Calculated properties

PBE0-D3(BJ) gives gaseous FeI3 a Fe-I bond distance, center to ligand of 2.462 Å, an IAO atomic charge at the Fe center of 1.24 e and a central-atom Fe charge from Bader charge analysis of 1.15 e. ωB97X-D3(BJ) gives gaseous FeI(CO)3⁺ (quintet, cation of: tricarbonyliodoiron) (remark: a ground state's spin is unsure) a d(Fe–I) of 2.422 Å, a Fe–C distance (center to ligand) of 2.145 Å, a θ_min(C–Fe–C) of 101 °, a max. bond angle C-Fe-C of 128 °, a smallest angle subtended at iron by its carbon and iodine neighbours of 102 ° and a θ_max(C–Fe–I) of 110 °. ωB97X-D3(BJ) predicts that gaseous FeI(CO)3⁻ (triplet, anion of: tricarbonyliodoiron) (remark: a ground state's spin is unsure) has a d(Fe–I) of 2.561 Å, a Fe–C distance (center to ligand) of 1.825 Å, a θ_C-Fe-C of 99 °, a smallest angle subtended at iron by its carbon and iodine neighbours of 118 ° and a θ_max(C–Fe–I) of 119 °.